DFT-r2SCAN run on a-InGaZnO4 model prepared by cooling at 270 K/ps, In atom (bonded to 4 O and 1 H; to 6 O without the defect; 1.98 Å from the defect) at an O vacancy holding one H (charge -1; as H on metal; the missing O was bonded to 2 In, 1 Ga and 1 Zn; nearest metals Zn at 1.8 Å, In at 1.8 Å, Ga at 1.9 Å, In at 2.7 Å and Ga at 3.3 Å) (remark: such values missed their lab check, which had only other elements; a learned potential made the glass; it may ionize in a larger cell; metals trap two of the electrons, and in HSE06 such forms are almost never as stable as charge +1; includes a lasting rearrangement of the glass) finished: QCC C_Q for In-115 = 144 MHz, η_Q = 0.83
r²SCAN+rVV10 run on I41/amd TiO2 (anatase) as a freestanding (101) slab 4 cation layers thick, double-sided adsorption, 2 HCl per side per (2×1) cell of 39 Å² (remark: not checked against measurements) finished: (d_1,2 − d_bulk)/d_bulk for cation planes numbered from the surface (mean over both sides of the slab) = 0.4 %, (d_2,3 − d_bulk)/d_bulk for cation planes numbered from the surface (mean over both sides of the slab) = 0.5 %
ωB97M(2)//PBE0-D3(BJ) run on gas-phase reaction [AlCl2(OMe)]2 → 2 AlCl2(OMe) (remark: not checked against measurements) finished: heat of dissociation at 298 K = 287.3 kJ/mol
PBEsol ΔSCF on r²SCAN+rVV10 geometries run on am-SiO2 with a surface concentration of 4.1 Si-CH3 moieties per nm², O atom (in a molecule with no bond to the surface; bonded to C and Si; one of 3 alike) of intact adsorbed (3-aminopropyl)triethoxysilane, surface coverage 0.69 nm⁻² (remark: its lab check passed, but had no case like this; one small patch, and a learned potential made the glass) finished: O 1s XPS peak position on a binding-energy scale zeroed at the adsorbate-free surface's vacuum level and calibrated with one measured line = 537.00 eV, O 1s chemical shift referenced to the substrate's own O 1s line = -0.30 eV
B2GP-PLYP-D3(BJ)//ωB97X-D3(BJ) run on gaseous CHF2CF2CHF2, name: 1,1,2,2,3,3-hexafluoropropane (remark: not checked against measurements; the ion is at best metastable) finished: adiabatic EA (anion relaxes to weakly associated fragments) = 0.01 eV
B2GP-PLYP-D3(BJ)//ωB97X-D3(BJ) run on gas-phase ion-pair formation e⁻ + Ir(Me-amd)2 → Ir(Me-amd)⁺ + Me-amd⁻ + e⁻, Me-amd: N,N'-dimethylacetamidinato (remark: not checked against measurements) finished: thermochemical reaction threshold ΔE(0 K) = 9.44 eV
rev-vdW-DF2//r²SCAN+rVV10 run on wz-CoO(0001) with 5.7 bridging OH nm⁻², as a model of the native oxide on cobalt, reaction [C6H6N]* + HfCl4 → Cl* + [C6H6N]HfCl3* at a full inhibitor layer of aniline (bound by aniline + OH* → C6H6N* + H2O; 3.6 per nm²), less one molecule per cell,, A = 1.40 nm² per cell (remark: not checked against measurements; this method nearly closes the oxide's gap) finished: energy of the adsorbed products relative to the separated reactants = -1.71 eV, overall reaction energy, separated reactants to separated products = -0.09 eV
ωB97M-V//ωB97X-D3(BJ) run on Br⁻ + PbBr⁺ ion-pair channel of gas-phase PbBr2 under electron impact (remark: not checked against measurements) finished: thermochemical reaction threshold ΔE(0 K) = 6.89 eV